First-principles data

compound, space group, case, theory, result
InTaO4, Cmmm, uniaxially strained by +1% along [100], DFT (PBEsol), "energy relative to the unstrained structure 1.483 meV atom⁻¹; σ (uniaxial, tension positive) 4.158 GPa"
SnGeSi6, P-42m, -, DFT (PBEsol), "C44 61.20 GPa; Voigt-Reuss-Hill Poisson ratio ν_VRH 0.241; hardness (Vickers, empirical estimate) 7.650 GPa; aggregate compressional wave velocity V_P 6.600 km/s; S-wave velocity of the polycrystalline material 3.856 km/s; θ_D from elastic constants 454.9 K"
Rb4GaBr5, I4, -, PET-OMat-S (machine-learned potential), G_H 5.79 GPa; Young's modulus E in the Hill approximation 14.86 GPa; C11 23.98 GPa; C12 6.83 GPa; C13 4.24 GPa; C33 24.32 GPa
ScPtPd2, P4/mmm, -, HSE06 hybrid DFT, lowest optical phonon frequency at Γ (imaginary shown as negative) 123.7 cm-1
Cd2Sn3O8, C2/m, -, vdW-DF2, cell volume per atom 15 Å3/atom
Ag2CuSbTe4, I-42m, -, PET-OMAD-S (machine-learned potential), lowest optical phonon frequency at Γ (imaginary shown as negative) 21.23 cm-1
hexagonal YSi2, -, under +3.6% shear between [0001] and [1-100], DFT-LDA, electronic density of states near the Fermi level (within about 0.2 eV) 0.581 states/eV per atom; average v_F 6.975 10⁵ m/s
Sc2PdAu, P4/mmm, -, rMS-RPBEl, electronic density of states near the Fermi level (within about 0.2 eV) 0.682 states/eV per atom; average v_F 5.715 10⁵ m/s
CuC2N3, Cmcm, under biaxial strain of +1% in the (010) plane, r2SCAN+D3(BJ), energy relative to the unstrained structure 0.408 meV atom⁻¹; direction-averaged in-plane stress σ_ip (positive for tension) 0.517 GPa
MoNiAu2, P4mm, -, HSE06 hybrid DFT, calculated energy band gap 0.0 eV
Cu5Bi, C2/m, -, DFT (PBEsol), calculated energy band gap 0.0 eV
HfZrTi2Si4, Pm, -, HISS+SOC, electronic density of states near the Fermi level (within about 0.2 eV) 0.136 states/eV per atom
Fr4Na4Te3Se, I4mm, uniaxially strained by +3% along [110], PET-MAD-S 1.6 (machine-learned potential), "energy relative to the unstrained structure 1.942 meV atom⁻¹; σ (uniaxial, tension positive) 0.555 GPa"
NaS2F2, C2/m, -, DFT-LDA, ΔH_f -1.6 eV atom⁻¹
Sc4HfTiIn6, I4/mmm, "+2.25% equibiaxial strain in (001), other strain components zero", PET-OMat-S (machine-learned potential), energy relative to the unstrained structure 9.701 meV atom⁻¹; direction-averaged in-plane stress σ_ip (positive for tension) 3.062 GPa
Ca2ZnSn, P4/mmm, -, HSE06 hybrid DFT, lowest optical phonon frequency at Γ (imaginary shown as negative) 37.20 cm-1